HgTiO3 [R3c]; DFT-r2SCAN (remark: without LO-TO splitting); highest optical phonon frequency at Γ 768 cm-1
tetragonal PaLuO<sub>4</sub> [I4<sub>1</sub>/amd]; DFT-r2SCAN (remark: without LO-TO splitting); highest optical phonon frequency at Γ 674 cm-1